Simulation summary

MgAl2S2Se2 in I41md, +3.6% biaxial strain in the (001) plane by PET-OMAD-S (machine-learned potential) -> energy relative to the unstrained structure 10.47 meV per atom, half-trace of the in-plane stress tensor (compression negative) 2.227 GPa
TaSbV2O10 in P4, -0.8% biaxial strain in the (001) plane by PET-OMat-S+D3(BJ) (machine-learned potential) -> energy relative to the unstrained structure 0.727 meV per atom, half-trace of the in-plane stress tensor (compression negative) -1.169 GPa
alpha-disodium disulfide in P-62m, under biaxial strain of -2% in the (0001) plane by PET-OMAD-S+D3(BJ) (machine-learned potential) -> energy relative to the unstrained structure 4.040 meV per atom, half-trace of the in-plane stress tensor (compression negative) -1.570 GPa
In3GaP4 in R3m, uniaxially strained by -1% along [0001] by GFN1-xTB (tight binding) -> energy relative to the unstrained structure 0.750 meV per atom, σ (uniaxial, tension positive) -0.971 GPa
YScAlN3 in P3m1, +1.5% biaxial strain in the (0001) plane, other dimensions held by GGA-PBE -> energy relative to the unstrained structure 7.340 meV per atom, half-trace of the in-plane stress tensor (compression negative) 6.673 GPa
rutile TiO2 in P42/mnm, +0.75% biaxial strain in the (001) plane by LDA -> energy relative to the unstrained structure 1.291 meV per atom, half-trace of the in-plane stress tensor (compression negative) 2.972 GPa
Ta3W2Cr3N4 in P4mm, under biaxial strain of +1.2% in the (001) plane by PET-OMAD-S (machine-learned potential) -> energy relative to the unstrained structure 7.077 meV per atom, half-trace of the in-plane stress tensor (compression negative) 8.252 GPa
CdHgZn2S4 in P3m1, +2% biaxial strain in the (0001) plane by PET-OMAD-S (machine-learned potential) -> energy relative to the unstrained structure 5.922 meV per atom, half-trace of the in-plane stress tensor (compression negative) 2.090 GPa
PtNiGeSi in Pmn21, +0.75% [100]/[010] shear strain by r²SCAN (remark: doubtful: it includes the strain energy of another functional's geometry) -> energy relative to the unstrained structure 0.217 meV per atom
GaAlSb2 in R3m, uniaxially strained by -3% along [11-20] by PET-OMat-S (machine-learned potential) -> energy relative to the unstrained structure 6.998 meV per atom, σ (uniaxial, tension positive) -2.473 GPa
stishovite (silicon(IV) oxide), +6.75% [001]/[110] shear strain by SevenNet-l3i5 (machine-learned potential) -> energy relative to the unstrained structure 21.76 meV per atom, σ_shear 12.79 GPa
bismuth(III) chloride in Pm-3m, under biaxial strain of +2% in the (001) plane by GGA-PBEsol -> energy relative to the unstrained structure 8.928 meV per atom, half-trace of the in-plane stress tensor (compression negative) 1.758 GPa
β-trisilicon tetranitride, under biaxial strain of -1% in the (0001) plane by PET-OMat-S (machine-learned potential) -> energy relative to the unstrained structure 3.549 meV per atom, half-trace of the in-plane stress tensor (compression negative) -5.407 GPa
La2CoAlO6 in P4/mmm, +2% biaxial strain in (100), no Poisson relaxation by GGA-PBE -> energy relative to the unstrained structure 11.88 meV per atom, half-trace of the in-plane stress tensor (compression negative) 8.444 GPa
SnSiGe in Cm, +1.6% biaxial strain in (100), no Poisson relaxation by GGA-PBE -> energy relative to the unstrained structure 5.702 meV per atom, half-trace of the in-plane stress tensor (compression negative) 2.092 GPa
WMoS3Se in P3m1, under biaxial strain of +1.6% in the (0001) plane by PBE+D3(BJ) -> energy relative to the unstrained structure 7.335 meV per atom, half-trace of the in-plane stress tensor (compression negative) 4.153 GPa
carbon in R-3m, -3% biaxial strain in (0001), no Poisson relaxation by GFN1-xTB (tight binding) -> energy relative to the unstrained structure 78.91 meV per atom, half-trace of the in-plane stress tensor (compression negative) -51.95 GPa
MoSSe, 2D sheet, -0.75% in-plane uniaxial strain perpendicular to the shortest lattice vector by MACE-MPA-0 (machine-learned potential) -> energy relative to the unstrained structure 0.720 meV per atom, uniaxial stress as force per unit width (positive for tension) -1.008 N/m
Ca3Pb in Pm-3m, under biaxial strain of -1% in the (110) plane by r²SCAN -> energy relative to the unstrained structure 1.695 meV per atom, half-trace of the in-plane stress tensor (compression negative) -0.792 GPa
TiMo3Co8 in P-4m2, -1% biaxial strain in the (001) plane by EAM (force field) -> energy relative to the unstrained structure 1.897 meV per atom, half-trace of the in-plane stress tensor (compression negative) -2.371 GPa
PtSn4 in Ccce, +1% biaxial strain in the (001) plane by GGA-PBEsol (remark: doubtful) -> energy relative to the unstrained structure 1.417 meV per atom
titanium trisulphide in P21/m, under biaxial strain of +1.5% in the (001) plane by GFN1-xTB (tight binding) (remark: doubtful) -> energy relative to the unstrained structure 3.365 meV per atom, half-trace of the in-plane stress tensor (compression negative) 2.152 GPa
Li3Al2Bi2 in C2/m, under biaxial strain of +2% in the (010) plane by SevenNet-l3i5 (machine-learned potential) (remark: doubtful: it relaxed to a cell whose proportions differ from the given one's by over 8%) -> energy relative to the unstrained structure 3.871 meV per atom, half-trace of the in-plane stress tensor (compression negative) 1.221 GPa
manganous sulfide in P63/mmc, uniaxially strained by -3.6% along [0001] by PET-OMat-S (machine-learned potential) -> energy relative to the unstrained structure 7.059 meV per atom, σ (uniaxial, tension positive) -5.080 GPa